formation of cyclo[C(CH3)CH(O)CHCCH]* and H* from cyclo[C(CH3)CH(O)CHCHCH]* on the Ir(100) facet by rev-vdW-DF2 => length of the breaking C-H bond in the transition state 1.60 Å, ν_imag of the transition state (magnitude, slab frozen) 908 cm⁻¹, net adsorbate charge at the transition state from Bader analysis -0.69 e, ZPE correction to the forward barrier -0.20 eV
reaction Rh(EtCp)(CO)2* → Rh(cyclo[C(CHCH3)CHCHCHCH])(CO)2* + H* on Rh(111) precovered with 10.2 H per nm², supercell area of 1.57 nm² by rev-vdW-DF2 => length of the breaking C-H bond in the transition state 1.60 Å, ν_imag of the transition state (magnitude, slab frozen) 870 cm⁻¹, net adsorbate charge at the transition state from Bader analysis -0.07 e, ZPE correction to the forward barrier -0.19 eV
reaction Ru(EtCp)2* → Ru(cyclo[C(CH2CH3)CCHCHCH])(EtCp)* + H* on Ru(10-15) precovered with 5.9 CO per nm², supercell area of 1.69 nm² by rev-vdW-DF2 (remark: the barrier may be too low, as DFT didn't follow the whole path) => length of the breaking C-H bond in the transition state 1.44 Å, ν_imag of the transition state (magnitude, slab frozen) 747 cm⁻¹, net adsorbate charge at the transition state from Bader analysis 0.19 e, ZPE correction to the forward barrier -0.07 eV